Computed values

Crystal  Symmetry  Case  Theory  Remark  Result
wurtzite InN  P63mc  B on In's site, charge +1, 1 unpaired electron, B relaxed off the site  DFT (PBEsol)  from a small supercell, whose images affect the defect strongly; the host's gap nearly or wholly closes in this functional; sensitive to a small gap between the defect's levels  stretching force constant between B and N (the 3 nearest N among the neighbors of B and of its starting site) 9.0 eV/Å²; stretching force constant between B and N (the 4th nearest N among the neighbors of B and of its starting site) -0.7 eV/Å²
free-standing (101)-oriented anatase TiO2 film (I41/amd, 6 cation layers thick)  -  2×1 lateral cell (39 Å²), no adsorbates, 2 substitutional Nd at Ti sites and 1 V_O, dopants in the subsurface cation layer  one-shot HSE06 on r²SCAN+rVV10 orbitals and geometries  not checked against measurements; includes a move of the O vacancy to the surface; one-shot gaps come out too wide in this compound; the k-mesh can miss a band edge; 4f levels left out  electron affinity (face near the dopants) 3.86 eV; electron affinity (far face) 4.11 eV; computed band gap (counting any surface states) 4.29 eV
Ni(CO)4 adsorbed on Ni-terminated δ-Ni2Si(100) (axes b < a < c) precovered with 3.8 Cl per nm²  -  simulation cell of 1.05 nm² in the surface plane  RPBE//rev-vdW-DF2  the same calculation in rev-vdW-DF2 missed its lab check on clean surfaces; the layer rearranges into a higher form than its reference, and a lower one may exist; it may split as it lands; an adsorbed state may be short-lived  change in adsorption energy from the clean surface (positive if weaker) 0.47 eV
Sb in place of one Ta atom 0.9 Å below the N-terminated ε-TaN(10-11) surface  -  Sb relaxes off the site  rev-vdW-DF2  this method missed its lab check on pure metals; metastable, as a structure with a displaced host atom lies lower  substitution energy (Sb taken from gaseous SbH3 minus 3/2 H2, Ta returned to solid Ta) 0.97 eV; segregation energy (from the like site 3.3 Å deep, negative if this site is favored) -2.33 eV
amorphous indium-gallium oxide (1:1 In:Ga)  -  O atom (bonded to 1 In and 2 Ga at 1.90 to 2.13 Å), defect-free quenched configuration #5  r²SCAN with semicore states  such values missed their lab check; a learned potential made the glass  quadrupole coupling C_Q of ¹⁷O 3.90 MHz
4H-silicon carbide  -  complex of a vacancy on the Si sublattice and antisite C on the Si sublattice, at the h site of Si and the k site of Si, spin moment 3 μB in charge state -1 and 2 μB in charge state -2  DFT (r2SCAN)  the spin is unsure; such values missed their lab check  relaxation energy (charge -1, from the geometry of charge -2) 0.28 eV; Huang Rhys factor (charge -1, from the geometry of charge -2) 3.7; effective phonon energy (charge -1, along the -1/-2 configuration coordinate) 63 meV; relaxation energy (charge -2, from the geometry of charge -1) 0.27 eV; Huang Rhys factor (charge -2, from the geometry of charge -1) 3.5; effective phonon energy (charge -2, along the -1/-2 configuration coordinate) 66 meV
the transition state for diffusion of B into the ferromagnetic Ni(111) surface  -  2.1 B atoms/nm², between its most stable site on the surface and that up to 2.15 Å deep  rev-vdW-DF2  -  height of B above the clean surface's top atoms 0.83 Å; distance from B to the nearest Ni 1.77 Å; Bader charge of B 0.19 e; change in the slab's magnetic moment -1.8 μB
baddeleyite-type hafnia  -  complex of a W dopant on a Hf site and a Sr dopant on a Hf site, charge -1, spin 1/2, about C1 symmetry, nucleus: Hf with 7 O at 2.03 to 2.24 Å, 3.55 Å from the atom with the most spin  hybrid DFT (HSE06)  hardly checked against measurements for such a metal; the isotropic part lacks core polarization  isotropic ¹⁷⁷Hf hyperfine coupling a 6.08 MHz; axial ¹⁷⁷Hf hyperfine coupling b (A∥ = a + 2b) 0.39 MHz
pristine Mo(110)  -  band of the antisymmetric W-F stretch of F bonded to Mo and W (2 modes per cell) at the reacting site after the step WF5* → WF4* + F* (earlier: WF6 dissociates at its bond to F), lateral cell size 1.1 nm²  r²SCAN+rVV10  such values missed their lab check in r2SCAN+rVV10; other bonds also changed, which the equation doesn't show; the product may have lower forms  harmonic wavenumber of the band's lowest mode 490 cm-1; harmonic wavenumber of the band's highest mode 521 cm-1
aqueous Si–Ge hydrolysis (cluster: Si(OH)3-GeH3, model for: SiGe, reagent: H2O, assisting species: NH3)  -  with 3 extra explicit water molecules and 1 M etchant, via an associative route  r²SCAN-D4/SMD//B3LYP-D4  this method missed its lab check; ωB97M-V's barriers for Ge and SiGe are far above those from measured etch rates  Gibbs energy barrier at 25 °C (largest rise from the reactants or any minimum reached first) 57.0 kJ/mol; log10 of the Eyring rate per bond in s⁻¹ (25 °C, 1 mol/L of etchant) 2.8
strontium fluoride  Fm-3m  C1 fluorite lattice, fully relaxed shear along [11-2] on the (111) plane  HSE06 on r²SCAN geometries  past the first instability in r2SCAN; on a coarse k-mesh that may miss the band edges  band gap (at r2SCAN's highest stress) 7.52 eV
isolated slab with 5 metal-atom layers built from bulk ferroelectric Pca21 ZrO2 in the (111) orientation  -  polar axis along c, 1 HCl adsorbed on each surface per 46 Å² cell  r²SCAN+rVV10  not checked against measurements; it may have no barrier to the lower form; sensitive to the arrangement of H; only metastable; the k-mesh can miss a band edge  electron affinity (from the bulk band edge, polarization's positive face) 3.15 eV
OH-covered a-Ta2O5 with 4.7 OH sites per nm²  -  reaction O-H* + Hf(NEtMe)4 → O-Hf(NEtMe)3* + HNEtMe (first ligand exchange), periodic cell with a 1.27 nm² cross section  rev-vdW-DF2//r²SCAN+rVV10  r2SCAN+rVV10 missed its lab check on barriers; no saddle was found; one patch of a glass that a learned potential made  overall barrier (largest rise from any state to a later one, desorption included) 0.73 eV
α-cristobalite SiO2(101) with 4.9 Cl per nm²  -  etch step (*O)2SiCl2 + HF(g) → (*O)SiCl2F + *OH (HF breaking the Si-O back bond; once the site has reacted with 1 HCl), 1.63 nm² cell  r²SCAN+rVV10  -  zero-point correction to the activation barrier (from the adsorbed state) -0.04 eV; zero-point correction to the transition-state energy (relative to the separated reactants) 0.02 eV; zero-point correction to the adsorption energy before reaction 0.06 eV; zero-point correction to the reaction energy (from the separated reactants to the product) 0.10 eV
atomic I adsorbed on Si-terminated tetragonal MoSi2(112) precovered with 4.0 N(CH3)2 per nm²  -  1.24 nm² cell  rev-vdW-DF2  this method missed its lab check on clean surfaces  adsorption energy (negative if bound) -2.44 eV; change in adsorption energy from the clean surface (positive if weaker) 0.28 eV
SiF4 on GaN(0001) where each top Ga atom carries either OH (three in four) or H2O (one in four)  -  molecular adsorption, coverage 0.95 nm⁻²  RPBE-D3//r²SCAN+rVV10  not checked against measurements; the slab has an unscreened polarization field; the surface is metastable, as it has a lower form; a bond of the surface opens  adsorption energy (negative if bound) -0.51 eV